Simulation summary

Crystal  System  Theory  Remark  Shortest C–Mo separation, defect charge -1 [angstrom]  C dopant offset from the lattice site at q = -1 [angstrom]  Shortest C–Te separation, defect charge -2 [angstrom]  C dopant offset from the lattice site at q = -2 [angstrom]
α-molybdenum ditelluride  C substituting for Mo  HSE  this charge state isn't settled  1.97  2.68  2.16  0.87